[ωB97X-D3(BJ)] gaseous GaMe(Me-amd), name: (N,N'-dimethylacetamidinato)(methyl)gallium: Hirshfeld charge on the Ga atom = 0.27 e, Hirshfeld charge on the methyl ligand = -0.17 e, Hirshfeld charge on the N,N'-dimethylacetamidinato ligand = -0.10 e, Hirshfeld spin population on the Ga atom = 0.74, Hirshfeld spin population on the methyl ligand = 0.13, Hirshfeld spin population on the N,N'-dimethylacetamidinato ligand = 0.12